DFT results

crystal  space group  method  C46 [GPa]
monoclinic Bi2 O1 Sr4  P2₁/m  r2SCAN+rVV10  -3.2